Computed values

According to r2SCAN+U, trigonal Co1 Mg17 O18 (space group P-3m1) has a formation energy of -2.95 eV/atom. At the r2SCAN+U level, monoclinic Ba1 F1 Fe1 K1 O5 W1 (space group C2) shows a formation energy of -2.54 eV/atom. At the r2SCAN0 level, Y2AlTe2I5 (space group C2/m) shows a formation energy of -1.46 eV/atom. At the DFT-r2SCAN level, PtAg (space group P-6m2) shows a formation energy of -0.07 eV/atom. According to rev-vdW-DF2, hexagonal Li2O2 has a formation energy of -1.55 eV/atom. Experiment gives it a formation enthalpy of -634.3 kJ/mol (298.15 K). At the DFT-r2SCAN level, rhombohedral Ir1 Os3 Si4 (space group R3) shows a formation energy of -0.37 eV/atom. According to DFT-r2SCAN, trigonal Fe9 In1 La1 Pt3 Sb36 Sr1 (space group P3) has a formation energy of -0.18 eV/atom. At the DFT-r2SCAN level, Fe5OsBe4Si6 (space group P4/mmm) shows a formation energy of -0.25 eV/atom. According to DFT-r2SCAN, rhombohedral Be1 O8 Si2 Zn3 (space group R3) has a formation energy of -2.44 eV/atom. At the r2SCAN+rVV10 level, triclinic YBiB15C11N15H26Te3 (space group P1) shows a formation energy of -0.75 eV/atom. At the DFT-r2SCAN level, Sr3GeN2 (space group P4/mbm) shows a formation energy of -0.72 eV/atom. According to DFT-r2SCAN, trigonal Li1 O9 Sr6 Y2 (space group P-31m) has a formation energy of -2.97 eV/atom. At the DFT-HSE06 level, orthorhombic Ir1 Pt1 Si2 Ta1 Ti1 (space group Pmm2) shows a formation energy of -0.98 eV/atom. According to DFT-r2SCAN, orthorhombic Al1 Ge1 H4 N1 O4 (space group Pna21) has a formation energy of -1.53 eV/atom. According to r2SCAN+rVV10, orthorhombic Ag3 Ge3 P6 Si1 Sn1 (space group Fmm2) has a formation energy of -0.09 eV/atom. According to DFT-r2SCAN, Sc3Hf6Ir6PdPt2Bi3Sb6 (space group Imm2) has a formation energy of -0.99 eV/atom.